Calculated properties

[r2SCAN] low-density amorphous InGaZnO4 (4.75 g/cm³), O atom (bonded to 2 In and 1 Ga; 3.56 Å from the defect) at interstitial H (charge +1; as a hydroxyl; nearest metals Ga at 2.5 Å, Ga at 2.7 Å, In at 2.8 Å, Ga at 3.3 Å and Ga at 3.9 Å) (remark: not checked against measurements; a learned potential made the glass; includes a lasting rearrangement of the glass; without the cell's charged background, about 0.2 eV higher per unit of positive charge; with the core hole its sign may differ): initial-state O 1s core-level binding energy shift relative to the O average in the defect-free film = -0.20 eV, initial-state O 1s core-level binding energy shift relative to the same atom in the defect-free structure = -0.35 eV